Computed values

r²SCAN+rVV10 gives an individual Ni atom on the (100) surface of Cu a distance to the nearest Cu atom (at the easiest hop's saddle) of 2.27 Å, a height above the clean surface's outermost atom (at the easiest hop's saddle) of 1.78 Å, a Bader charge (at the easiest hop's saddle) of 0.07 e and a magnitude of its Hirshfeld spin moment (at the easiest hop's saddle) of 1.09 μB.